DFT results

Q: What does r2SCAN give for tungsten titanium silicide (W2TiSi3) (space group Cm)?
A: The mean distance between the titanium site and the 10 closest atoms is 2.736 angstrom.